Q: What does rVV10 give for a neutral S vacancy (site 1 of 7) in P2S7 in P-1 (36-atom cell, P-rich)?
A: The formation energy is 1.2 eV.

Q: What does TM give for a neutral aluminum monovacancy in Y3Au2Al in P4/mmm (24-atom cell, chemical potentials of the pure elements) (remark: doubtful: it includes the strain energy of another functional's geometry)?
A: The formation energy is 1.6 eV.

Q: What does r2SCAN give for neutral interstitial zinc in La6PtZn5 in C2/m (36-atom cell, chemical potentials of the pure elements)?
A: The formation energy is 0.5 eV.

Task: estimate the PBEsol result for a (100)-oriented surface of hafnium(IV) oxide (HfO2) in Pbcn (9.8-Å-thick slab).
Answer: VBM depth below vacuum 7.4 eV

Task: estimate the HSE06 result for Cs2CaI4 in I4/mmm.
Answer: a-axis lattice constant 6.165 Å, c-axis lattice parameter 19.33 Å, ρ 3.678 g/cm3, mean nearest-neighbor separation 3.308 Å and shortest interatomic distance d_min 3.082 Å

Task: estimate the rev-vdW-DF2 result for RhPtGe in F-43m.
Answer: electronic DOS in a window of about ±0.4 eV centered on the Fermi energy 0.357 states/eV per atom

Task: estimate the r2SCAN result for Na2Li2PtO4 in Cm (remark: doubtful: a missing or small moment may come from starting with too little spin, or none).
Answer: electronic DOS in a window of about ±0.4 eV centered on the Fermi energy 0.717 states/eV per atom

Q: What does r2SCAN give for Mg substituting for V in Y2V2O7 in Fd-3m (1 in 8)?
A: The a-axis lattice constant is 10.01 Å, the average bond length at the dopant site (6 nearest neighbors) is 2.045 Å and the relative variation of the volume per atom is 0.246 %.

Q: What does r²SCAN+SOC give for beta-molybdenum diboride?
A: The electronic DOS in a window of about ±0.4 eV centered on the Fermi energy is 0.284 states/eV per atom.

Task: estimate the PBEsol+DMFT result for bismuth at the silicon position in Zr6MnSi2 in P-62m (25% Bi-doped).
Answer: largest persistent d-electron local moment in the paramagnet 0.594 μB and largest equal-time local magnetic moment of any d shell 2.087 μB

Q: What does PBEsol+U give for a (110)-oriented MgZn2Te3 surface in C222_1 (11.8-Å-thick slab) (remark: doubtful: it includes the strain energy of another functional's geometry)?
A: The surface energy per unit area is 0.4 J m-2.

Task: estimate the r2SCAN result for a neutral tungsten antisite on the zirconium site (site 3 of 3) in Zr3W3Al2C4 in P3m1 (cell size N_atoms = 48).
Answer: mean radial displacement of the defect's first coordination shell (positive outward) -0.072 Å and greatest distance moved by any host atom 0.100 Å

Q: What does WC give for the (001) surface of Sc2NO in C2/c (4.4 Å film)?
A: The E_vac − E_F is 1.0 eV.

Task: estimate the r²SCAN+SOC result for a (10-10)-oriented YAuIn surface in P-62m (13.2-Å-thick slab) (remark: doubtful: it includes the strain energy of another functional's geometry).
Answer: surface energy per unit area 1.4 J m-2

Task: estimate the r2SCAN result for gallium at the silicon position in HP3-silicon(IV) sulfide (substitution level 1/8).
Answer: a-axis lattice constant 5.489 Å, c-axis lattice parameter 8.914 Å, average bond length at the dopant site (4 nearest neighbors) 2.276 Å and relative variation of the volume per atom 0.125 %

Q: What does SevenNet-0 (machine-learned potential) give for PtSnS in Pca2_1?
A: The bulk elastic modulus is 121 GPa.

Task: estimate the optB88-vdW result for a (100)-oriented ScAg8 surface in I4/mmm (8.6-Å-thick slab) (remark: doubtful).
Answer: electronic DOS in a window of about ±0.2 eV centered on the Fermi energy 0.559 states/eV per atom

Task: estimate the r2SCAN result for Pb2Sn2HgS5 in Cm.
Answer: m_e* 0.31 m_0

Q: What does r2SCAN give for a neutral Ir-on-Ta antisite in ZrTa2Ir2Ga2 in R-3m (28-atom cell, from the pure elements)?
A: The formation energy is 0.1 eV.

Q: What does r2SCAN give for barium ferroniobate (Ba2FeNbO6) in Fm-3m (remark: not the ground state)?
A: The formation energy is -2.9 eV/atom.

Q: What does HSE06 give for a (110)-oriented Pt5Ag surface in P4/mmm (7.8-Å-thick slab) (remark: doubtful: it includes the strain energy of another functional's geometry)?
A: The surface energy per unit area is 1.7 J m-2.

Task: estimate the EAM (force field) result for CoNi2Al2 in I4/mmm (remark: doubtful: it relaxed to a cell whose proportions differ from the given one's by over 8%).
Answer: C44 129.8 GPa, polycrystalline Poisson's ratio ν (Hill average) 0.328, polycrystalline longitudinal sound velocity 7.005 km s⁻¹, transverse sound velocity v_t of the polycrystalline aggregate 3.545 km s⁻¹ and Debye characteristic temperature from elastic data 535.4 K

Task: estimate the r²SCAN+D3(BJ) result for iodine at the tellurium position in Hf3Te2 in I4/mmm (substitution level 1/10).
Answer: a-axis lattice constant 3.680 Å, c-axis lattice parameter 18.27 Å, average bond length at the dopant site (5 nearest neighbors) 2.994 Å and relative variation of the volume per atom 0.413 %

Task: estimate the r2SCAN result for the (10-10) surface of CaLa2Te3 in P-3m1 (3.9 Å film).
Answer: E_vac − E_F 3.7 eV